Calculated properties

Within r2SCAN ΔSCF, an O atom (neighbours Zn at 1.96 Å (which has 4 O), Zn at 1.97 Å (4 O), Zn at 2.02 Å (4 O), Zn at 2.07 Å (4 O)) in a-Ga-Zn-O (cation ratio Ga:Zn = 1:5) (sample 4, generated by quenching, no defect introduced) (remark: not checked against measurements; a learned potential made the glass) is found to have an O 1s core-level binding energy shift relative to the O average in the defect-free film of -0.06 eV.